{"compound": "Na2DyTcO6", "space_group": "P21/c", "system": "ion: H, by: interstitial, directions: 3", "method": "a learned potential (on structures that it relaxed and DFT didn't)", "Em (H_i, 3D, MLIP) [eV]": 0.45}
{"compound": "trigonal Sn₂PtIr", "space_group": "P3̄m1", "method": "optB86b-vdW", "volume per atom [Å3/atom]": 20.0}
{"compound": "monoclinic NbMg₆Sb₂N₉", "space_group": "C2/m", "method": "r²SCAN+rVV10", "elastic modulus [GPa]": 326}
{"compound": "triclinic WNb₁₁Ga₃MnO₃₆(100) slab", "space_group": "P1", "method": "DFT-r2SCAN", "surface formation energy [J/m2]": 0.94}
{"compound": "GdCd5AlSn5Sb3As9", "space_group": "P1", "system": "(1-20) surface", "method": "DFT-r2SCAN", "surface formation energy [J/m2]": 0.57}
{"compound": "NiGa16TiSn6O40", "space_group": "P1", "method": "r²SCANh", "formation energy per atom [eV/atom]": -1.95}
{"compound": "trigonal InScB(0001) slab", "space_group": "P3̄m1", "method": "DFT-r2SCAN", "remark": "on (0001), next to In", "kinetic barrier to dissociative adsorption of H₂ gas with the r2SCAN meta-GGA [eV]": 1.26, "r2SCAN transition-state energy for H₂ dissociation [eV]": 1.26, "EFS(H₂ dissociation, adjacent fragments, r²SCAN) [eV]": 0.63}
{"compound": "cubic Ga₄Ni₂₄FeGe₃", "space_group": "Pm3̄m", "method": "DFT-r2SCAN", "net magnetic moment μ [Bohr magnetons per atom]": 0.35}
{"compound": "triclinic TlDy₁₅O₂₅", "space_group": "P1", "method": "derived from HSE06, and from the study of self-trapping (r²SCAN, with the carrier's self-interaction removed), with any spin-orbit correction", "remark": "4f levels left out", "calculated conduction band minimum relative to the small hole polaron level, with any spin-orbit correction to Eg [eV]": 1.58}
{"compound": "monoclinic Al₅Cd₆Cu₆GeS₁₈", "space_group": "Pm", "method": "r²SCANh", "calculated E_gap [eV]": 0.76}
{"compound": "monoclinic NiFeAs₄(110) slab", "space_group": "P2/m", "system": "slab: large", "method": "RPBE", "E_ads(H) from RPBE [eV]": 0.01, "E_ads(Cl) from RPBE [eV]": -0.26, "RPBE adsorption energy of H relative to that of Cl [eV]": 0.26}
{"compound": "orthorhombic MoBiCaLiO₆(100) slab", "space_group": "Pna2₁", "method": "DFT-r2SCAN", "surface formation energy [J/m2]": 0.43}
{"compound": "orthorhombic AlNiY", "space_group": "Pnma", "method": "DFT-PBEsol", "net magnetic moment μ [Bohr magnetons per atom]": 0.00}
{"compound": "ZnZrSn5O13", "space_group": "C2/m", "method": "DFT-HSE06", "calculated E_gap [eV]": 3.03}
{"compound": "KPd4Se2F4", "space_group": "P-42m", "method": "DFT-r2SCAN", "bulk elastic modulus [GPa]": 36}
{"compound": "LiZn8GaSe9S", "space_group": "Pm", "system": "no spin", "method": "r²SCAN+rVV10", "formation energy per atom [eV/atom]": -0.85}
{"compound": "Al3CrO6", "space_group": "R3", "method": "DFT-HSE06", "calculated E_gap [eV]": 5.63}
{"compound": "alpha-antimony sesquioxide", "method": "DFT-r2SCAN", "net magnetic moment μ [Bohr magnetons per atom]": 0.00}
{"compound": "Mn2Ni4GaSn", "space_group": "P4/mmm", "method": "DFT-r2SCAN", "ρ_calc [g/cc]": 8.64, "energy above the convex hull of competing phases [meV per atom]": 15, "energy of cohesion [eV/atom]": 4.20, "electronic DOS g(EF) [per eV per atom]": 0.48}
{"compound": "monoclinic Zn₃BeCa₂P₄", "space_group": "C2/m", "method": "DFT-r2SCAN", "volume per atom [Å3/atom]": 18.3}
{"compound": "orthorhombic Mg₃Te₂Se", "space_group": "Cmc2₁", "method": "r²SCAN+rVV10", "ρ_calc [g/cc]": 3.67, "energy above the convex hull of competing phases [meV per atom]": 12, "energy of cohesion [eV/atom]": 3.35}
{"compound": "rhombohedral Y₃CsSb₂Te₂", "space_group": "R3̄m", "method": "r²SCAN+rVV10", "Wulff-averaged surface energy [J/m2]": 0.51, "equilibrium crystal shape (ECS) flatness": 1.27, "elongation of the equilibrium crystal shape": 1, "sphericity Ψ of the equilibrium particle shape": 0.84, "formation energy of a 5-nanometer particle [eV/atom]": -1.375}
{"compound": "trigonal Al₉Cu₃Pd₄", "space_group": "P3̄m1", "method": "DFT-r2SCAN", "G-modulus [GPa]": 51, "elastic modulus [GPa]": 136}
{"compound": "monoclinic WAlBiO₆", "space_group": "P2₁/c", "method": "DFT-r2SCAN", "bulk elastic modulus [GPa]": 131}
{"compound": "hexagonal stannous telluride", "space_group": "P6₃mc", "expt.": "SnTe (Fm-3m): formation enthalpy = -14.5 kcal/mol (298 K)", "method": "r²SCAN+rVV10", "formation energy per atom [eV/atom]": -0.09}
{"compound": "orthorhombic Ga₂InAsSe₃", "space_group": "Pmm2", "method": "DFT-HSE06", "calculated E_gap [eV]": 1.25}
{"compound": "Cu2MgTiO4", "space_group": "P2/c", "method": "DFT-r2SCAN", "volume per atom [Å3/atom]": 11.3}
{"compound": "Heusler AlMnIr₂", "method": "DFT-r2SCAN", "maximum local magnetic moment [μB]": 3.77, "μ_0M_s [T]": 0.00, "absolute DOS spin polarization at EF [%]": 0.00, "energy of the lowest non-ferromagnetic order relative to the ferromagnetic state [meV per magnetic atom]": -31}
{"compound": "rhombohedral In₃Pd₄Ge", "space_group": "R3", "method": "DFT-PBEsol", "net magnetic moment μ [Bohr magnetons per atom]": 0.00}
{"compound": "orthorhombic Sn₇TiO₁₆", "space_group": "Immm", "method": "DFT-r2SCAN", "net magnetic moment μ [Bohr magnetons per atom]": 0.00}
{"compound": "rhombohedral Ba₅Rb₂F₁₂", "space_group": "R3̄m", "method": "DFT-HSE06", "calculated E_gap [eV]": 7.24}
{"compound": "orthorhombic Sc₃C₂(103) slab", "space_group": "Fddd", "method": "DFT-r2SCAN", "electron work function [eV]": 3.44}